r²SCAN on r²SCAN+rVV10 geometries run on bare Al(111) slab, surface Al atom (bonded to 6 Al, and to Cl of the adsorbate; 0.4 Å above the adsorbate-free surface's top heavy atom) beside reacted SiH2Cl2 (split into ClH2Si (on Al) and Cl (on Al)), 0.91 nm⁻² coverage (remark: other products may be lower) finished: ground-state q_Bader(Al) = 0.75 e, Q_Bader of Al (final state, incl. core-hole charge) = -0.47 e
r²SCAN on r²SCAN+rVV10 geometries run on hydroxylated α-Al2O3(0001), with 15.3 bridging OH per nm², surface Al atom (bonded to 5 O; 1.4 Å below the adsorbate-free surface's top heavy atom) beside intact adsorbed MoOCl4, coverage 0.73 per nm² (remark: a bond of the surface opens) finished: ground-state q_Bader(Al) = 2.50 e, Q_Bader of Al (final state, incl. core-hole charge) = 2.96 e
DFT (r2SCAN) run on a-Al2O3 with W(110) top and bottom electrodes, Al atom (bonded to 5 O at 1.79 to 2.05 Å; 5.5 Å into the amorphous Al2O3 from the electrode's outer plane) in a stack (remark: one small model of the interface; the stack has a lower, rebuilt form) finished: q_Bader(Al) in the ground state = 2.58 e, occupancy gain of the atom carrying the core hole (states within about ±1 eV of EF) = 0.12
r²SCAN+rVV10 run on single Al atom on freestanding 1H-WS2 monolayer with two adjacent S column vacancies (four S atoms missing), adatom at its binding site finished: QB(Al) = 1.11 e, Hirshfeld spin moment of Al = 0.64 μB, total magnetization = 1 μB, r_min(Al–W) = 2.60 angstrom
r²SCAN on r²SCAN+rVV10 geometries run on bare NiAl(110), surface Al atom (bonded to 6 Ni and 2 Al, and to C and Al of the adsorbate; 0.3 Å above the adsorbate-free surface's top heavy atom) beside intact adsorbed AlEt3, coverage 1.08 per nm² finished: ground-state q_Bader(Al) = 1.76 e, Q_Bader of Al (final state, incl. core-hole charge) = 0.24 e
DFT (r2SCAN) run on TiSi2 (titanium silicide) in Fddd, vacancy-mediated migration of Al, substitutional on the Si site, paired with V_Si, lattice parameters a < b < c finished: Q_Bader(Al), lowest-energy state = 1.00 e, magnetic moment of Al in the lowest-energy state = 0.0 μB, ΔV_rel (ground state) = 3.7 Å³, minimum Al-Si distance in the ground state = 2.55 angstrom, minimum Al-Ti distance in the ground state = 2.61 angstrom
DFT (r2SCAN) run on AlN (aluminum nitride), Si–vacancy defect pair (SiAl–VN), charge state 0 (remark: the vacancy's electrons may be shared out unevenly) finished: Bader atomic charge at a single Al site (distance to defect centre: 2.2 Å) = 2.16 e, mean QTAIM charge q(N) of 2 atoms 2.3 Å from the centre of the defect = -2.38 e, Bader atomic charge at a single N site (distance to defect centre: 2.4 Å) = -2.39 e, Bader charge on a single Al atom at 2.4 Å from the defect centre, the lower of 2 distinct values there = 1.68 e, Bader charge on a single Al atom at 2.4 Å from the defect centre, the higher of 2 distinct values there = 1.75 e, mean QTAIM charge q(N) of 2 atoms 3.1 Å from the centre of the defect = -2.39 e
DFT (r2SCAN) run on HfZrO4 (hafnium zirconium oxide) in Pc, Al–H defect pair (Al_{Hf}–H_{i}), polar orthorhombic phase, Hf and Zr in alternate (001) planes, charge 0, atom: Al with 6 O at 1.87 to 2.03 Å, part of the defect finished: Al Bader charge q (ground state) = 2.52 e
r²SCAN on r²SCAN+rVV10 geometries run on clean (110)-oriented RuAl surface, surface Al atom (bonded to 6 Ru and 4 Al, and to I of the adsorbate; level with the adsorbate-free surface's top heavy atom) beside reacted SiH2I2 (split into SiH (on Ru), H (on Ru), I (on Ru) and I (on Al and Ru)), 1.00 nm⁻² coverage (remark: other products may be lower) finished: ground-state q_Bader(Al) = 1.92 e, Q_Bader of Al (final state, incl. core-hole charge) = 0.43 e
r²SCAN on r²SCAN+rVV10 geometries run on dehydrated amorphous SiO2 surface exposing strained silicon atoms and bearing 1.4 free OH groups per square nanometer, Al atom (in CH3AlCl; bonded to C and Cl, and to O of the surface) of reacted AlMe2Cl (split into CH3AlCl (on O) and CH3 (on Si)), 0.69 nm⁻² coverage (remark: one small patch, and a learned potential made the glass; the surface is metastable, as it has a lower form; other products may be lower) finished: ground-state q_Bader(Al) = 2.34 e, Q_Bader of Al (final state, incl. core-hole charge) = 2.51 e, Bader electrons gained by the adsorbate upon core-hole creation (overestimates the charge transfer) = 0.24
r²SCAN+rVV10 run on single Al atom on freestanding monolayer 1H-MoS2 with an O_S substitutional defect in the upper face, as adsorbed, incident from above finished: QB(Al) = 1.08 e, r_min(Al–O) = 1.85 angstrom
DFT (r2SCAN) run on AlAs (aluminum arsenide), As-on-Al antisite defect (AsAl), charge 0, atom: Al with 4 As at 2.45 to 2.46 Å, 4.1 Å from the defect finished: Al Bader charge q (ground state) = 2.00 e, Al Bader charge variation ΔQ with respect to the perfect lattice = 0.01 e